Simulation summary

At the PBEsol level, SrHg3Ga [I4mm, No. 107] shows a density of states within about 0.2 eV of the Fermi level of 0.437 states/eV per atom.

According to PET-OMat-S (machine-learned potential), CoCu2 [P-3m1, No. 164] (-3% (0001) biaxial strain) has an energy relative to the unstrained cell of 24.85 meV/atom and a mean in-plane stress, positive in tension of -12.54 GPa.

At the HSE03 level, InTe [Fm-3m, No. 225] (uniaxial ε_[110] = +2%, ε_⊥ = 0) shows a density of states within about 0.2 eV of the Fermi level of 0.466 states/eV per atom and a mean Fermi velocity of 9.825 10⁵ m/s.

According to r²SCAN, AuPd3 [Cmmm, No. 65] (at p = 4.5 GPa) has a lattice constant a of 5.556 Å, a lattice constant b of 7.884 Å, a lattice constant c of 2.776 Å, a density of 14.10 g/cm³, a mean distance to the nearest neighbour of 2.776 Å and a shortest distance from Au to its first shell of neighbours of 2.776 Å.

At the MACE-MPA-0 (machine-learned potential) level, LiYbPb [P-6m2] shows a formation energy of -0.5 eV per atom.

At the r²SCAN0 level, C2F6Se [P21/m, No. 11] (at p = 3 GPa) shows a computed band gap of 5.4 eV.

At the PBEsol level, Sr2SiGeH12 [R-3m, No. 166] (+1.2% (0001) biaxial strain) shows a mean electron effective mass of 0.30 electron masses.

At the HSE06+D3 level, C2N2 [Pbca] (-1% biaxial strain in the (001) plane) shows a longest distance from N to its first shell of neighbours of 1.153 Å.